Q: What does PBEsol ΔSCF on r2SCAN+rVV10 geometries give for an F atom (bonded to S, and to Hf of the surface) of intact adsorbed SF4 on non-crystalline HfO2 carrying 6.7 OH per nm² of surface (coverage 0.84 per nm²) (remark: its lab check passed, but had no case like this; one small patch, and a learned potential made the glass)?
A: The F 1s core-level binding energy (CLBE, from the surface's pre-adsorption vacuum level, aligned to one measured peak) is 690.00 eV.